Calculated properties

r²SCAN+rVV10 predicts that the band of the rock of CH3 bonded to N (the 2nd highest in wavenumber of 3 such; 3 modes per cell) at the reacting site after the step O-H* + Hf(NMe2)4 → O-Hf(NMe2)3* + HNMe2 on germanium (100)-(2×1) surface with one OH group and one hydrogen atom per dimer and the groups lined up on one side of the row (slab model with a cell area of 1.3 nm²) (remark: not checked against measurements; the product may have lower forms) has an I_IR per cell (E ⊥ surface) of 1.9 km/mol.

r²SCAN+rVV10 gives the band of the symmetric C-H stretch of CH3 bonded to N (2 modes per cell) at the reacting site after the step SiMe3(NMe2) → SiMe3* + NMe2* on clean Ag(111) surface (slab model with a cell area of 1.2 nm²) (remark: not checked against measurements; the product may have lower forms) an I_IR per cell (E ⊥ surface) of 39 km/mol.